Calculated properties

Calculations on UKH2Br8 [P-1, triclinic] with r2SCAN+rVV10 yield an E_form of -1.1 eV atom⁻¹.
With r2SCAN, we obtain for PtAsS [P2_13, cubic] an E_form of -0.4 eV atom⁻¹.
Calculations on Zn2Ba2As2O [P6_3/mmc, hexagonal] with r2SCAN yield an E_form of -1.4 eV atom⁻¹.
With r2SCAN, we obtain for Sr2CaUO6 (strontium calcium uranium oxide) [P2_1/c, monoclinic] an E_form of -3.4 eV atom⁻¹.
Calculations on Hf5O2N5 [C2/m, monoclinic] with r2SCAN yield an E_form of -2.3 eV atom⁻¹.
Calculations on SrHf4P6O24 [R-3, rhombohedral] with r2SCAN yield an E_form of -3.1 eV atom⁻¹.
Calculations on the Sr-Ca-Pd compound SrCa5Pd6 [Immm, orthorhombic] with r2SCAN yield an E_form of -0.6 eV atom⁻¹.
Calculations on the Mg-In-Ga compound Mg3InGa7 [Cmcm, orthorhombic] with r2SCAN yield an E_form of 0.0 eV atom⁻¹.
Calculations on AgMgF6 (silver magnesium fluoride) [P-1, triclinic] with r2SCAN yield an E_form of -2.0 eV atom⁻¹.
With r2SCAN+U, we obtain for CoLaB3O7 [Cmme, orthorhombic] an E_form of -2.8 eV atom⁻¹.
Calculations on the Fe-Co compound Fe3Co [Cmmm, orthorhombic] with r2SCAN yield an E_form of -0.1 eV atom⁻¹.
Calculations on NaScPuBr6 (sodium scandium plutonium bromide) [P-31c, trigonal] with r2SCAN+U yield an E_form of -1.9 eV atom⁻¹.
In experiments on K2UCl6 (phase not stated), the formation enthalpy is -461.8 kcal/mol (298 K). Calculations on K2UCl6 (potassium uranium chloride) [P-1, triclinic] with r2SCAN+U yield an E_form of -2.2 eV atom⁻¹.
Calculations on BiVSe2 (bismuth vanadium selenide) [C2, monoclinic] with r2SCAN yield an E_form of -0.7 eV atom⁻¹.
With r2SCAN+U, we obtain for Fe4Ti2O9 (iron titanium oxide) [P-1, triclinic] an E_form of -2.3 eV atom⁻¹.
Calculations on Mg5Pd6As [Cmmm] with r2SCAN yield an E_form of -0.7 eV atom⁻¹.